Computed values

According to HSE06, a 2D form of indium telluride (InTe) (two layers, turned 180°, Te over Te) has a VBM depth below vacuum of 5.57 eV.
At the r2SCAN level, a 2D form of tantalum sulfide (TaS2) shows a vacuum work function of 6.04 eV.
According to PBEsol, LaBiTe2F2 in P3m1 (1 + 1 superlattice) has an electron effective mass of 0.25 m0.
According to MACE-MPA-0 (machine-learned potential), Cd4TeSSe2 in P3m1 (1 + 1 superlattice) has an atomic volume of 30.8 A^3/atom.
At the PBEsol+D3 level, Al3P2As in Cm shows an E_f of -0.52 eV atom⁻¹.
According to HSE06@PBE, a 2D form of gallium sulfide (GaS) (two layers, turned 180°, S over Ga) has an E_vac − E_CBM of 3.63 eV.
According to LDA, a 2D form of SnSSe (two layers, turned 180°, Se over Sn) has a computed VBM–CBM gap of 0.56 eV.
According to r2SCAN, H2CaCdO2Cl2 in P3m1 (2 + 2 superlattice) has an electron effective mass of 0.54 m0.